Calculated properties

r²SCAN run on orthorhombic Ca3Pt2In2 (space group No. 57) finished: mean Bader basin volume (Ca) = 15.0 Å³, mean Bader basin volume (Pt) = 32.9 Å³, mean Bader basin volume (In) = 31.1 Å³
r²SCAN run on monoclinic Rb3LaF6 (space group No. 12) finished: mean Bader basin volume (Rb) = 28.2 Å³, mean Bader basin volume (La) = 19.2 Å³, mean Bader basin volume (F) = 19.8 Å³
r²SCAN run on tetragonal AgSn2 (space group No. 139) finished: mean Bader basin volume (Ag) = 20.1 Å³, mean Bader basin volume (Sn) = 25.5 Å³
r²SCAN run on orthorhombic Y3Ge2Se (space group No. 71) finished: mean Bader basin volume (Y) = 16.3 Å³, mean Bader basin volume (Ge) = 34.6 Å³, mean Bader basin volume (Se) = 31.9 Å³
r2SCAN+U run on trigonal CrWMoO6 (space group No. 163) finished: mean Bader basin volume (Cr) = 7.6 Å³, mean Bader basin volume (W) = 8.5 Å³, mean Bader basin volume (Mo) = 12.5 Å³, mean Bader basin volume (O) = 11.9 Å³
r²SCAN run on cubic Ra2AgIO6 (space group No. 225) finished: mean Bader basin volume (Ag) = 16.3 Å³, mean Bader basin volume (Ra) = 26.2 Å³, mean Bader basin volume (I) = 8.6 Å³, mean Bader basin volume (O) = 13.5 Å³
r2SCAN+rVV10 run on Pu2SbTe (space group P4/mmm) finished: mean Bader basin volume (Pu) = 23.8 Å³, mean Bader basin volume (Sb) = 39.6 Å³, mean Bader basin volume (Te) = 38.1 Å³
r²SCAN run on orthorhombic Mg5TiAu6 (space group No. 71) finished: mean Bader basin volume (Mg) = 5.7 Å³, mean Bader basin volume (Ti) = 10.1 Å³, mean Bader basin volume (Au) = 28.5 Å³
r²SCAN run on tetragonal Ba2MnPd4As3 (space group No. 115) finished: mean Bader basin volume (Ba) = 24.4 Å³, mean Bader basin volume (Mn) = 14.6 Å³, mean Bader basin volume (Pd) = 20.7 Å³, mean Bader basin volume (As) = 21.5 Å³
r²SCAN run on orthorhombic Ca6Ni2Au (space group No. 71) finished: mean Bader basin volume (Ca) = 18.3 Å³, mean Bader basin volume (Ni) = 34.7 Å³, mean Bader basin volume (Au) = 53.3 Å³
r²SCAN run on orthorhombic Ce2NHCl2 (space group No. 72) finished: mean Bader basin volume (Ce) = 19.8 Å³, mean Bader basin volume (N) = 13.7 Å³, mean Bader basin volume (H) = 9.5 Å³, mean Bader basin volume (Cl) = 26.5 Å³
r²SCAN run on tetragonal MnCuAu (space group No. 107) finished: mean Bader basin volume (Mn) = 11.1 Å³, mean Bader basin volume (Cu) = 12.8 Å³, mean Bader basin volume (Au) = 20.1 Å³